First-principles data

rev-vdW-DF2 gives the reaction H2* → 2 H* on Ir(111) precovered with 1.2 (Cp) per nm² (1.61 nm² cell) (remark: not checked against measurements) a reaction energy E_rxn, non-interacting separate adsorbates of -0.86 eV.

rev-vdW-DF2 gives the reaction AlCpCl* → Al(Cp)* + Cl* on Al/Ru-terminated RuAl(110) (remark: this method puts whole depositions too far uphill; an adsorbate's ring lies on the surface, and has nearly left its metal) a reaction energy E_rxn, non-interacting separate adsorbates of 0.40 eV.

RPBE//rev-vdW-DF2 predicts that the reaction Rh(CH₂CHCH₂)(CO)₂* + O* → Rh(CO)₂* + CH₂CH(CH₂)O* on the Rh(100) surface (remark: this method puts whole depositions too far uphill) has a reaction energy E_rxn, non-interacting separate adsorbates of 0.11 eV.

rev-vdW-DF2 gives the reaction Al(CH3CH(CH2)CH3)2(Me-amd)* → Al(CH3CH(CH2)CH3)(Me-amd)* + CH3CH(CH2)CH3* on Al/Cu-terminated η2-CuAl(001) (axes b < c < a) (Me-amd: N,N'-dimethylacetamidinate) (remark: this method puts whole depositions too far uphill) a reaction energy E_rxn, non-interacting separate adsorbates of -1.00 eV.

HSE06-D3(BJ)//r²SCAN+rVV10 predicts that the etch step (*GeH)(*Si)2Si(OH) + HF(g) + H2O(g) → (*GeH)(*Si)SiF(OH) + *SiH + H2O(g) (HF breaking the Si-Si back bond, with H2O as the proton's relay) on Si0.5Ge0.5(100), with OH on each dimer's Si and H on its Ge, on alternate sides of the row (at the Si that starts bonded to O at 1.66, Si at 2.35, Si at 2.36 and Ge at 2.47 Å, whose 2.35 Å bond breaks, 1.22 nm² cell) (remark: not checked against measurements; one random arrangement of the alloy; other bonds change too) has a reaction energy ΔEr (free reactants → free products) of -0.60 eV and an adsorbed product complex energy with respect to the isolated reactants of -1.03 eV.